Calculations on tetragonal Ni9Co3O16 (P-4m2) with r²SCAN yield a largest atomic spin magnetic moment of 2.920 μ_B.